According to r2SCAN-D4//ωB97X-D3(BJ), the gas-phase dissociative electron attachment e⁻ + AlEtCl2 → AlEtCl + Cl⁻ (remark: not checked against measurements) has a thermodynamic threshold energy at 0 K of 1.45 eV.
At the CCSD(T)//ωB97X-D3(BJ) level, the gas-phase ion-pair formation e⁻ + CaF → Ca⁺ + F⁻ + e⁻ (remark: not checked against measurements) shows a thermodynamic threshold energy at 0 K of 8.21 eV.
According to ωB97M-V//ωB97X-D3(BJ), the dissociative attachment process e + MoF3(NH2) → F⁻ + MoF2(NH2) in the gas phase (remark: not checked against measurements) has a thermodynamic threshold energy at 0 K of 1.24 eV.
According to B2GP-PLYP-D3(BJ)//ωB97X-D3(BJ), the fragmentation of gaseous SiH2(OSiH3) into SiH2 and SiH3O⁻ upon electron capture (remark: not checked against measurements) has a thermodynamic threshold energy at 0 K of 1.41 eV.
According to B2GP-PLYP-D3(BJ)//ωB97X-D3(BJ), the gas-phase dissociative electron attachment e⁻ + SnMe3(NHtBu) → SnMe3 + NHtBu⁻ (remark: not checked against measurements) has a thermodynamic threshold energy at 0 K of 2.36 eV.
According to r2SCAN-D4//ωB97X-D3(BJ), dissociative electron capture by gaseous Fe(CO)4(OH2) to form the Fe(CO)4⁻ anion and neutral H2O (remark: not checked against measurements; the double hybrid and the other functionals disagree) has a thermodynamic threshold energy at 0 K of -2.08 eV.
According to B2GP-PLYP-D3(BJ)//ωB97X-D3(BJ), the gas-phase dissociative ionization e⁻ + Hf(OMe)3 → Hf(OMe)2 + OCH3⁺ (rearranged) + 2 e⁻ (remark: not checked against measurements) has a thermodynamic threshold energy at 0 K of 12.05 eV.
At the CCSD(T)//ωB97X-D3(BJ) level, the dissociative attachment process e + TaF3(OH) → F⁻ + TaF2(OH) in the gas phase (remark: not checked against measurements) shows a thermodynamic threshold energy at 0 K of 2.30 eV.
At the PBE0-D3(BJ)//ωB97X-D3(BJ) level, the gas-phase dissociative electron attachment e⁻ + Si(CH2SiMe3)(OMe)3 → Si(CH2SiMe3)(OMe)2⁻ + OCH3 (remark: not checked against measurements) shows a thermodynamic threshold energy at 0 K of 3.76 eV.
According to ωB97M-V//ωB97X-D3(BJ), the gas-phase dissociative electron attachment e⁻ + HNMe2 → NMe2 + H⁻ (parent molecule: dimethylamine) (remark: not checked against measurements) has a thermodynamic threshold energy at 0 K of 3.16 eV.
At the PBE0-D3(BJ)//ωB97X-D3(BJ) level, the gas-phase dissociative ionization e⁻ + WCl2Br3 → WClBr3⁺ + Cl + 2 e⁻ (remark: not checked against measurements) shows a thermodynamic threshold energy at 0 K of 10.57 eV.
At the B2GP-PLYP-D3(BJ)//ωB97X-D3(BJ) level, the gas-phase dissociative electron attachment e⁻ + OsMe4 → OsMe3⁻ + CH3 (remark: not checked against measurements) shows a thermodynamic threshold energy at 0 K of 2.12 eV.
At the ωB97M-V//ωB97X-D3(BJ) level, the dissociative attachment process e + AlBr2 → Br⁻ + AlBr in the gas phase (remark: not checked against measurements) shows a thermodynamic threshold energy at 0 K of -1.10 eV.
At the r2SCAN-D4//ωB97X-D3(BJ) level, dissociative electron ionization of gaseous Si(OSiH3) to rearranged SiH3O⁺ + Si + 2e⁻ (remark: not checked against measurements) shows a thermodynamic threshold energy at 0 K of 11.43 eV.
At the ωB97M-V//ωB97X-D3(BJ) level, dissociative electron capture by gaseous InCl2(NH3) to form the InCl2⁻ anion and neutral NH3 (remark: not checked against measurements) shows a thermodynamic threshold energy at 0 K of -2.41 eV.
According to ωB97M-V//ωB97X-D3(BJ), dissociative electron ionisation of an isolated SiCl2(NH2) molecule giving neutral SiCl(NH2), Cl⁺ and 2 outgoing electrons (remark: not checked against measurements) has a thermodynamic threshold energy at 0 K of 15.57 eV.
At the PBE0-D3(BJ)//ωB97X-D3(BJ) level, the gas-phase dissociative electron attachment e⁻ + NEtMe → MeN=CH2 + CH3⁻ (parent molecule: ethylmethylaminyl radical) (remark: not checked against measurements) shows a thermodynamic threshold energy at 0 K of 1.25 eV.
According to CCSD(T)//ωB97X-D3(BJ), the H⁻ + SiFBrI⁺ ion-pair channel of gas-phase SiHFBrI under electron impact (remark: not checked against measurements) has a thermodynamic threshold energy at 0 K of 10.80 eV.
According to r2SCAN-D4//ωB97X-D3(BJ), the OH⁺ + YI2 + 2e⁻ fragmentation channel of gas-phase YI2(OH) under electron impact (remark: not checked against measurements) has a thermodynamic threshold energy at 0 K of 18.55 eV.
According to PBE0-D3(BJ)//ωB97X-D3(BJ), dissociative electron ionisation of an isolated VOBr3 molecule giving neutral VBr3, O⁺ and 2 outgoing electrons (remark: not checked against measurements; the double hybrid and the other functionals disagree) has a thermodynamic threshold energy at 0 K of 19.09 eV.
At the ωB97M-V//ωB97X-D3(BJ) level, the dissociative attachment process e + Ta(O)H → H⁻ + TaO in the gas phase (remark: not checked against measurements; a ground state's spin is unsure) shows a thermodynamic threshold energy at 0 K of 1.69 eV.
At the r2SCAN-D4//ωB97X-D3(BJ) level, the gas-phase dissociative electron attachment e⁻ + InMe2(AsH3) → InMe(AsH3) + CH3⁻ (remark: not checked against measurements) shows a thermodynamic threshold energy at 0 K of 1.27 eV.
At the CCSD(T)//ωB97X-D3(BJ) level, the CF3CH2⁺ (isomerized) + OH + 2e⁻ channel in electron-impact ionization of gas-phase CF3CH2OH (parent molecule: 2,2,2-trifluoroethanol) shows a thermodynamic threshold energy at 0 K of 13.05 eV.
At the ωB97M-V//ωB97X-D3(BJ) level, dissociative electron ionisation of an isolated FeF(CO)2 molecule into Fe(CO)2⁺, atomic fluorine and 2 outgoing electrons (remark: not checked against measurements; a ground state's spin is unsure) shows a thermodynamic threshold energy at 0 K of 11.38 eV.